First-principles data

| crystal | symmetry | case | theory | result |
|---|---|---|---|---|
| beta-cristobalite SiO₂ | I4̄2d | +1.6% biaxial strain in the (001) plane | MACE-MPA-0 (machine-learned potential) | strain-induced change in total energy 1.143 meV/atom; mean in-plane stress (negative in compression) 0.726 GPa |
| tetragonal Si₂CGe | P4̄m2 | -0.5% uniaxial strain along [100] | GFN1-xTB (tight binding) | strain-induced change in total energy 0.278 meV/atom; uniaxial stress (tension positive) -1.014 GPa |
| zinc-blende AlN | - | -1% uniaxial strain along [110] | PBEsol | strain-induced change in total energy 1.054 meV/atom; uniaxial stress (tension positive) -3.188 GPa |
| A-La₂O₃ | - | +1.5% uniaxial strain along [1-100], other dimensions held | LDA | strain-induced change in total energy 2.216 meV/atom; uniaxial stress (tension positive) 3.330 GPa |
| wurtzite GaAs | - | -1% biaxial strain in the (11-20) plane | r2SCAN | strain-induced change in total energy 2.452 meV/atom; mean in-plane stress (negative in compression) -1.641 GPa |
| Si6CSn2Ge3 | C2 | -0.8% biaxial strain in the (001) plane | PBEsol | strain-induced change in total energy 1.326 meV/atom; mean in-plane stress (negative in compression) -1.319 GPa |
| orthorhombic CdPb₃SSe₃ | Imm2 | -0.5% biaxial strain in the (001) plane | rVV10 | strain-induced change in total energy 0.561 meV/atom; mean in-plane stress (negative in compression) -0.646 GPa |
| orthorhombic Ta₂O₅ | Pmmn | +1.6% biaxial strain in the (100) plane, other dimensions held | r2SCAN | strain-induced change in total energy 10.07 meV/atom; mean in-plane stress (negative in compression) 6.891 GPa |
| monoclinic ordered In₀.₅Al₀.₂₅Ga₀.₂₅As₀.₅Sb₀.₅ | Pm | +3% biaxial strain in the (001) plane | PBEsol | strain-induced change in total energy 15.53 meV/atom; mean in-plane stress (negative in compression) 2.922 GPa |
| Ru2RhNiAl4 | Pmm2 | -2% uniaxial strain along [100] | PBEsol | strain-induced change in total energy 4.513 meV/atom; uniaxial stress (tension positive) -5.609 GPa |
| 1T-TiS₂ | P3̄m1 | +1% uniaxial strain along [11-20] | r²SCAN+rVV10 | strain-induced change in total energy 0.739 meV/atom; uniaxial stress (tension positive) 1.440 GPa |
| trigonal ordered Mg₀.₇₅Zn₀.₂₅O | P3m1 | +1.5% biaxial strain in the (0001) plane, other dimensions held | PET-OMat-S (machine-learned potential) | strain-induced change in total energy 4.729 meV/atom; mean in-plane stress (negative in compression) 3.986 GPa |
| CsKCd2SPo2 | Cm | +3.6% biaxial strain in the (001) plane | r2SCAN | strain-induced change in total energy 8.833 meV/atom; mean in-plane stress (negative in compression) 1.001 GPa |
| Ga2PAs | P3m1 | -0.5% biaxial strain in the (0001) plane | r2SCAN | strain-induced change in total energy 0.770 meV/atom; mean in-plane stress (negative in compression) -0.987 GPa |
| rhombohedral Zn₃Cd₄S₅Te₂ | R3m | -0.5% biaxial strain in the (0001) plane | PET-OMat-S+D3(BJ) (machine-learned potential) | strain-induced change in total energy 0.334 meV/atom; mean in-plane stress (negative in compression) -0.433 GPa |
| hexagonal Sc₂PBi | P6₃/mmc | +1.5% biaxial strain in the (11-20) plane, other dimensions held | PET-OMAD-S (machine-learned potential) | strain-induced change in total energy 5.431 meV/atom; mean in-plane stress (negative in compression) 2.584 GPa |